Computed values

We ran RPBE ΔSCF on r2SCAN+rVV10 geometries on an O atom (bonded to 3 Ta of the surface; one of 4 alike) of reacted RuO4 (split into Ru (on Ta) and 4 × O (on Ta)) on bare θ-TaN(0001), ending in Ta (coverage 1.12 per nm²) (remark: not checked against measurements; the surface is metastable, as it has a lower form; other products may be lower) and found that its O 1s binding energy shift relative to O bonded to Ru in gas-phase RuO4 (work function of the adsorbate-free surface added) is -3.69 eV.
We ran r2SCAN+rVV10 on SiMe3Cl adsorbed on 4H-SiC(000-1), with one H on each top C atom (coverage 1.02 per nm², intact) and found that its adsorbate net charge from Bader analysis is -0.01 e and its VL shift upon adsorption is -0.27 eV.
When Ti(N(CH3)2)4 + SiH2Cl2 → Ti(N(CH3)2)3(SiHCl2) + HN(CH3)2 (silylation, gas phase) is calculated with r2SCAN-D4//ωB97X-D3(BJ) (remark: not checked against measurements; part of the path wasn't followed, so the barrier may be higher), the 298 K enthalpy of the transition structure for elementary step 2 of 2 on the singlet PES relative to infinitely separated reactants is 77.0 kJ mol⁻¹.
We ran LAK ΔSCF on r2SCAN geometries on an O atom (of a hydroxyl; neighbours Zn at 1.98 Å (which has 4 O), In at 2.10 Å (5 O); H at 0.973 Å; 0.97 Å from the defect) at interstitial H (charge +1; as a hydroxyl; nearest metals Zn at 2.4 Å, In at 2.6 Å, In at 2.7 Å, In at 2.8 Å and In at 3.4 Å) in amorphous 3:1:1 indium-gallium-zinc oxide (remark: a learned potential made the glass; without the cell's charged background, about 0.2 eV higher per unit of positive charge) and found that its E_B(O 1s) − ⟨E_B(O 1s, defect-free film)⟩ is 1.70 eV.
We ran rev-vdW-DF2 with HSE06 band edges on hydrogen in an interstitial position in rhombohedral Bi3SbTe6 [R-3m] (an ordered alloy, with the pure elements as reservoirs) (remark: a lower state may be missing; not checked against measurements) and found that its formation energy for E_F in the middle of the band gap is 0.87 eV and its favoured charge state with the Fermi energy at the middle of the band gap is 1 e.
We ran GGA-PBEsol on the band of the skeletal bend at C bonded to two C and Si (mixed with the skeletal bend at CH bonded to two C; one mode per cell) at the reacting site after the step Si-H* + SiPh(OMe)3 → Si-SiPh(OMe)2* + MeOH on Si(100)-(2×1):H with one H bonded to each Si of every dimer (1.2 nm² cell) (remark: the product may have lower forms) and found that its ω_harm is 444 cm^-1.
When the reaction Ru(EtCp)(dmpd)* → Ru(dmpd)* + (EtCp)* on Ru(10-15) precovered with 1.2 dmpd per nm² (1.69 nm² cell, dmpd: 2,4-dimethylpentadienyl) is calculated with r2SCAN+rVV10//rev-vdW-DF2 (remark: the same calculation in rev-vdW-DF2 missed its lab check on clean surfaces' barriers; the barrier may be far too high, as the path may not begin at the reactant's lowest pose; the clean surface's value is doubtful; it binds differently on the clean surface), the TS energy shift, covered minus clean surface, gas-referenced is 2.69 eV.
When antipolar Pbca HfO2 co-doped with 12.5% La and 6.25% Si on the cation sublattice and charge-compensated by 3.12% vacancies on the O sublattice (stress-free, one quasi-random Hf26La4Si2O62 cell) is calculated with GGA-PBEsol (remark: not checked against measurements), the energy relative to the polar orthorhombic Pca2_1 phase is -3.7 meV per formula unit.
When the complex of SiHI2CH3 with InH(CH3)2 formed when SiH2I2 and In(CH3)3 exchange ligands in the gas phase (singlet) is calculated with ωB97X-D3(BJ), the Si-H internuclear distance for the bond broken in going from reactants to products is 3.07 angstrom, the silicon-hydrogen bond order from Mayer analysis for the bond that the reaction breaks is 0.04, the In-C internuclear distance for the bond broken in going from reactants to products is 3.96 angstrom, the indium-carbon bond order from Mayer analysis for the bond that the reaction breaks is 0.00, the Si-C bond distance (bond that forms during the reaction) is 1.85 angstrom and the Mayer bond order of the Si–C bond formed in the reaction is 1.17.
We ran GGA-PBEsol on the band of the symmetric Si-C stretch of CH3 bonded to Si (one mode per cell) at the reacting site after the step SiMe3(NMe2) → SiMe3* + NMe2* on clean (111) surface of copper (0.9 nm² cell) (remark: not checked against measurements; the product may have lower forms) and found that its absolute IR intensity A per cell (E-field perpendicular to the surface) is 5.1 km/mol.
We ran r²SCAN on technetium incorporated on the cadmium sublattice in cadmium telluride CdTe (net spin 4 μB at charge +1 and 5 μB at charge 0) (remark: the spin is unsure; such values missed their lab check) and found that its effective phonon frequency ħΩ for charge state +1 in the +1/0 configuration coordinate diagram is 6 meV, its structural relaxation energy of the q = 0 state from the atomic positions of the q = +1 state is 0.27 eV, its mean number of phonons emitted (Huang–Rhys factor) on relaxing in charge state 0 from the charge +1 geometry is 33, its effective phonon frequency ħΩ for charge state 0 in the +1/0 configuration coordinate diagram is 7 meV and its luminescence band width at 0 K for capture of an electron by the defect with charge +1 is 0.12 eV.
We ran rev-vdW-DF2 on the reaction Mo(CH2CHCH2)Cp(CO)2* + H* → MoCp(CO)2* + CH3CHCH2* on Mo(111) (remark: the saddle is only one stage's, and another may be higher; the barrier may be far too high, as the path may not begin at the reactant's lowest pose; DFT didn't follow the whole path) and found that its Mo-C bond length in the transition state (breaking bond) is 3.17 angstrom, its carbon-hydrogen distance in the activated complex (bond being formed) is 1.13 angstrom, its imaginary frequency of the transition state (magnitude, rigid slab) is 230 cm^-1, its q_Bader(ads) at the TS is -2.46 e and its zero-point energy correction to the forward activation energy is 0.15 eV.
We ran r²SCAN on rhombohedral GeTe [R3m] (polar rhombohedral structure, in tension along [2-1-10], other stresses relaxed) (remark: past the first instability in r2SCAN) and found that its true axial stress σ_t under 20% tensile strain is 8.04 GPa, its true axial stress σ_t under 22.5% tensile strain is 7.93 GPa, its true axial stress σ_t under 25% tensile strain is 7.82 GPa and its true axial stress σ_t under 27.5% tensile strain is 7.47 GPa.
We ran GGA-PBEsol on tetragonal iridium oxide IrO2 [P4_2/mnm] (rutile-type structure, in tension along [001], other stresses relaxed) (remark: the same calculation in r2SCAN missed its lab check; in r2SCAN an instability sets in before the peak) and found that its ideal tensile strength (first maximum of the true stress) is 59.2 GPa.
When a defect pair of boron incorporated on the silicon sublattice and carbon incorporated on the nitrogen sublattice in orthorhombic Si2N2O [Cmc2_1] (in its lowest form at each charge) is calculated with r²SCAN (remark: not checked against measurements), the relaxation volume in charge state 0 is -9.4 Å^3, the biaxial strain coefficient of the formation energy, (001) plane, tensile strain positive, charge state q = 0 is 209 meV/% and the strain coefficient of the formation energy for uniaxial stress along [100], tension positive, charge state q = 0 is 149 meV/%.
We ran G0W0@ωB97X-D3(BJ)//ωB97X-D3(BJ) on gaseous La(vinyl)Cl2 (name: dichloro(vinyl)lanthanum) (remark: not checked against measurements) and found that its negative of the energy of occupied level 7 relative to vacuum, counted from the highest, degenerate levels grouped is 19.3 eV, its negative of the energy of occupied level 8 relative to vacuum, counted from the highest, degenerate levels grouped is 22.8 eV, its negative of the energy of occupied level 9 relative to vacuum, counted from the highest, degenerate levels grouped is 23.3 eV, its negative of the energy of occupied level 10 relative to vacuum, counted from the highest, degenerate levels grouped is 24.2 eV, its negative of the energy of occupied level 11 relative to vacuum, counted from the highest, degenerate levels grouped is 26.8 eV and its negative of the energy of occupied level 12 relative to vacuum, counted from the highest, degenerate levels grouped is 27.0 eV.